Calculated properties

HSE06 hybrid DFT gives Hf on Al's site next to a vacancy of Al in wurtzite AlN (space group P63mc) (charge -1, spin 1/2, about C1 symmetry, nucleus: N with 4 Al at 1.89 to 1.90 Å, 2.89 Å from the atom with the most spin) a ¹⁴N isotropic hyperfine coupling constant of 4.37 MHz, a ¹⁴N anisotropic hyperfine constant b (A∥ = a + 2b) of 2.04 MHz, an e²Qq/h (¹⁴N) of -0.06 MHz, a Voronoi atomic spin population ρ of 0.035 electrons, a l = 0 projected spin population in the atom's PAW sphere of 0.002 electrons and a p contribution to the site's PAW-sphere spin magnetisation of 0.025 electrons.